DFT results

r²SCAN with HSE06 band edges run on clinopyroxene magnesium metagermanate (space group #15), V_{Mg} center, Wyck. 4e, frac. coords [0, 0.73, 0.25] (remark: further charges may be stable) finished: emission width at 300 K (electron capture at charge -1) = 0.70 eV